Computed values

Compound & Space group & Theory & Result \\
\hline
NaGaGeBrCl5 & P1 & PBEsol & Hill shear modulus 7.51 GPa; E_VRH 19.91 GPa; Voigt-Reuss-Hill Poisson ratio ν_VRH 0.326; longitudinal sound speed in the polycrystalline material 3.075 km/s; aggregate shear-wave velocity VS 1.563 km/s \\
BaHN & Pnma & PBEsol & Hill shear modulus 16.29 GPa; E_VRH 40.48 GPa; Voigt-Reuss-Hill Poisson ratio ν_VRH 0.243; longitudinal sound speed in the polycrystalline material 3.119 km/s; aggregate shear-wave velocity VS 1.818 km/s \\
LaNbSe4 & P2/c & PBEsol & Hill shear modulus 17.97 GPa; E_VRH 49.06 GPa; Voigt-Reuss-Hill Poisson ratio ν_VRH 0.365; longitudinal sound speed in the polycrystalline material 3.792 km/s; aggregate shear-wave velocity VS 1.750 km/s \\
Zn4SSe2Te & P-4m2 & GAM & Hill shear modulus 25.82 GPa; E_VRH 65.34 GPa; C11 86.87 GPa; C12 18.27 GPa; C13 34.94 GPa \\